## double perovskite La2FeCoO6(11-20) in R-3, 8.2-Å-thick slab
DFT-r2SCAN results
ionization potential (IP): 4.93 eV

## FeRh4AuGa2 in P4/mmm
WC results
net magnetic moment μ: 0.52 μ_B/atom

## Fe2Rh2Pt5 in Fmmm, (010) surface, 11.4 Å film
BEEF-vdW results
N(E) within ~0.2 eV of EF: 1.098 states/eV per atom
spin polarization near EF: -18.54 %
largest atomic spin magnetic moment: 3.156 μ_B

## Sn4CdHg3Se8 in R3m
r2SCAN+D3(BJ) results
me*: 0.46 m0